DFT results

With hybrid DFT (HSE06), we obtain for Mn2Al (I4/mmm) (+1% biaxial strain in the (110) plane, other dimensions held) a computed band gap E_g of 0.0 eV.